amorphous 1:3:6 indium-gallium-zinc oxide, Zn atom (bonded to 4 O at 1.91 to 2.01 Å), undefected host, quenched structure no. 8 | r²SCAN with semicore states (remark: such values missed their lab check; a learned potential made the glass; the sign means little, as η is near 1) | zinc-67 quadrupolar coupling C_Q: -21.5 MHz